Calculated properties

r2SCAN run on CaPdCuZn (R3m, #160), (11-20) facet, t_film = 6.4 Å finished: surface formation energy = 1.10 J/m²
MACE-MPA-0 (machine-learned potential) run on MoZn3 (P6_3/mmc, #194), (0001) facet, t_film = 6.6 Å finished: surface formation energy = 1.33 J/m²
SevenNet-l3i5 (machine-learned potential) run on CsVMo2O8 (P-3m1, #164), (10-10) facet, t_film = 9.8 Å finished: surface formation energy = 0.82 J/m²
r2SCAN run on WTi3Mo2C6 (C2/m), (110) surface, 8.6 Å film finished: surface formation energy = 2.31 J/m²
mBEEF run on La5Sn2Ge (Pbam, #55), (010) facet, t_film = 6.3 Å (remark: doubtful: it includes the strain energy of another functional's geometry) finished: surface formation energy = 0.82 J/m²
r2SCAN run on Mg3Au2Ag2 (R-3m, #166), (0001) facet, t_film = 13.4 Å finished: surface formation energy = 0.96 J/m²
SevenNet-l3i5 (machine-learned potential) run on Sr2Pd2Ag (P4/mbm), (100) surface, 11.1 Å film finished: surface formation energy = 0.48 J/m²
PBEsol run on Ni2Se3 (R-3c, #167), (0001) facet, t_film = 13.0 Å finished: surface formation energy = 0.23 J/m²